Simulation summary

Ag2AsPS4 (P1), at 300 K | r2SCAN+rVV10 | lattice thermal conductivity within one 100 nm grain (a) 0.73 W/(m K) | lattice thermal conductivity within one 100 nm grain (b) 0.68 W/(m K) | lattice thermal conductivity within one 100 nm grain (c) 1.2 W/(m K)